Calculated properties

r2SCAN + T-matrix and Boltzmann transport gives interstitial Cu in ZnO (direction-averaged, defect charge +1, carrier-phonon scattering not included) (remark: this method missed its lab check on dopants that give free carriers; the defect's scattering is probably a little low) a lattice thermal conductivity at 300 K (1e17 defects/cm³) of 48.0 W/(m K), a lattice thermal conductivity at 300 K (1e18 defects/cm³) of 47.3 W/(m K), a lattice thermal conductivity at 300 K (1e19 defects/cm³) of 42.3 W/(m K), a lattice thermal conductivity at 300 K (1e20 defects/cm³) of 26.9 W/(m K) and a lattice thermal conductivity at 300 K (1e21 defects/cm³) of 10.5 W/(m K).
HSE predicts that the Ge vacancy in zinc-blende Si0.5Ge0.5 (an ordered alloy, charge -2, spin 1, about D2d symmetry, nucleus: Si with 4 Ge at 2.40 to 2.44 Å, 4.24 Å from the atom with the most spin, mean of 4 alike) (remark: a lower, rearranged state exists; the state is in doubt) has a net spin on the atom (in its Voronoi cell) of 0.039 electrons, a net s spin on the atom (in its PAW sphere) of 0.004 electrons, a net p spin on the atom (in its PAW sphere) of 0.014 electrons and a net d spin on the atom (in its PAW sphere) of 0.001 electrons.
HSE06 on r2SCAN geometries predicts that an O atom (bonded to 1 In and 2 Ga; 1.54 Å from the defect) at interstitial H (charge +1; as a hydroxyl; nearest metals Zn at 2.5 Å, In at 2.5 Å, Ga at 2.5 Å, Zn at 2.6 Å and In at 2.7 Å) in amorphous In-Ga-Zn oxide (In:Ga:Zn = 1:3:2) (remark: such values missed their lab check; a learned potential made the glass) has a quadrupole coupling C_Q of ¹⁷O of 3.59 MHz.
PBE0-D3(BJ)//ωB97X-D3(BJ) gives the gas-phase ion-pair formation e⁻ + CF2CFCF2 → CF2CFCF⁺ + F⁻ + e⁻ (parent molecule: pentafluoroallyl radical) (remark: not checked against measurements) a thermochemical threshold energy at 0 K of 10.13 eV.
transition-state theory on optB88-vdW//r2SCAN+rVV10 predicts that RuO4 adsorbed on a full inhibitor layer of benzotriazole (bound by benzotriazole + OH* → C6H4N3* + H2O; 2.1 per nm²) on amorphous SiO2 with 4.1 OH per nm² (1.45 nm² cell) (remark: not checked against measurements; one patch of a glass that a learned potential made; the slab has a lower form; with estimated vibrations) has a Arrhenius activation energy of molecular desorption (250 °C) of 0.61 eV, a log10 of the rate constant of molecular desorption in s⁻¹ (150 °C) of 8.1, a log10 of the rate constant of molecular desorption in s⁻¹ (250 °C) of 9.5 and a log10 of the rate constant of molecular desorption in s⁻¹ (350 °C) of 10.4.
RPBE//r2SCAN+rVV10 gives the reaction PH2C(CH3)3(g) → PHC(CH3)3* + H* (dissociative adsorption; PHC(CH3)3 goes to the Ga atom and H to the As atom) at a threefold atom at the trench's edge and the dimer atom that it bears (bare Ga and bare As) on clean GaAs(001) with the β2(2×4) reconstruction (lateral cell area of 2.55 nm²) (remark: r2SCAN+rVV10 missed its lab check on barriers) an activation barrier (from the adsorbed state) of 1.17 eV, a transition-state energy (relative to the separated reactants) of 0.89 eV and a reverse barrier of 0.51 eV.
RPBE//rev-vdW-DF2 predicts that cleavage of oxygen from surface-bound CH3C(CH3)O, with CH3CCH3 and O both staying adsorbed, on Al3Ti(110) terminated by aluminum (remark: not checked against measurements) has a reaction energy (each species adsorbed separately) of -1.22 eV.
ωB97M-V//ωB97X-D3(BJ) gives gaseous TiFCl3 (name: trichlorofluorotitanium) a vertical ionization energy of 11.95 eV.
r2SCAN+rVV10 gives one Ni atom on suspended single-layer 1H-WS2 with a pair of neighbouring V_S in the upper face (landing site when arriving from above) a Bader charge of Ni of -0.06 e, a Hirshfeld moment of Ni of 0.00 μB, a net spin moment of 0 μB and a shortest Ni-W distance of 2.44 Å.
scalar-relativistic LDA gives the isolated neutral Ba–Ta diatomic system (lowest state found, E(AB) − E(A) − E(B)) (remark: not checked against measurements) an interaction energy (0.4 Å apart) of 8580.1 eV, an interaction energy (0.45 Å apart) of 5924.2 eV, an interaction energy (0.5 Å apart) of 4234.1 eV, an interaction energy (0.6 Å apart) of 2315.7 eV, an interaction energy (0.7 Å apart) of 1322.8 eV and an interaction energy (0.8 Å apart) of 783.1 eV.
optB88-vdW//rev-vdW-DF2 predicts that the CH2CHCH2 adlayer on the Ni/Si-terminated NiSi(010) surface (b < a < c) (lateral cell area: 1.16 nm²) (remark: not checked against measurements; the surface itself rearranges) has a mean formation energy per adsorbate (1.7 per nm², against CH4(g) and H2(g)) of 1.62 eV.
transition-state theory on optB88-vdW//r2SCAN+rVV10 predicts that the reaction [C5H4N]* + Ru(EtCp)(dmpd) → dmpd* + [C5H4N]Ru(EtCp)* (Ru(EtCp)(dmpd) = (2,4-dimethylpentadienyl)(ethylcyclopentadienyl)ruthenium) at a full inhibitor layer of pyridine (bound by pyridine → C5H4N* + ½ H2; 4.5 per nm²) on bare TiN(100) (1.78 nm² cell, gas at 10 Pa) (remark: not checked against measurements; from a constrained structure, not a true saddle; with estimated vibrations) has a Arrhenius activation energy of the reaction from the adsorbed state (250 °C) of 7.31 eV, a log10 of the rate constant of the reaction from the adsorbed state in s⁻¹ (250 °C) of -56.8 and a log10 of the reaction probability per collision (250 °C) of -69.1.
transition-state theory on r2SCAN on r2SCAN+rVV10 geometries predicts that one He atom in a-Al3O3N (remark: not checked against measurements; a learned potential made the glass; uncertain by an order of magnitude or more; a real film may be far more permeable) has a log10 of the permeability in mol/(m s Pa) (dilute gas, 25 °C, median over 5 cells) of -47.3, a log10 of the permeability in mol/(m s Pa) (dilute gas, 200 °C, median over 5 cells) of -34.8 and a log10 of the permeability in mol/(m s Pa) (dilute gas, 400 °C, median over 5 cells) of -28.5.
transition-state theory on r2SCAN+rVV10 gives HfI4 adsorbed on a full inhibitor layer of acetic acid (bound by AcOH → C2H3O2* + ½ H2; 7.6 per nm²) on bare ruthenium(0001) (1.57 nm² supercell, gas pressure 10 Pa) (remark: not checked against measurements; with estimated vibrations) a log10 of the equilibrium fractional coverage by the intact molecule, ignoring reactions (250 °C) of -10.3.
r²SCAN gives Te-doped polar orthorhombic ZrO2 (Pca2₁) with Te on 6.25% of cation sites (stress-free, one Zr30Te2O64 SQS, monodomain, 1 = long axis, 3 = polarization direction with fluorite as the nonpolar reference) (remark: not checked against measurements) an elastic constant C11 of 335 GPa, an elastic constant C22 of 361 GPa, an elastic constant C33 of 357 GPa, an elastic constant C23 of 120 GPa, an elastic constant C13 of 101 GPa and an elastic constant C12 of 132 GPa.
ωB97M-V//ωB97X-D3(BJ) predicts that the homogeneous gas reaction Ti(CH3)Cl3 + SiH2 → Ti(SiH2CH3)Cl3 (bond insertion) (remark: this method missed its lab check on activation energies) has an activation enthalpy at 298 K (from separated reactants, singlet path) of -4.1 kJ/mol.